Calculated properties

In5GeS4 (I4/m) by PET-OMat-S (machine-learned potential) => formation energy -0.35 eV/atom
tetragonal GeMoSi (P4/nmm), (100) surface plane, 13.6 Å film by DFT (PBEsol) => work function 4.72 eV